Computed values

We ran GGA-PBEsol on the point defect Au_Ga⁰ (site 1 of 3) in tetragonal Ni₄AuGa₃ (space group P4/mmm) (32-atom cell) and found that its density of electronic states g(E) within roughly 0.4 eV on either side of the Fermi level is 0.485 states/eV per atom.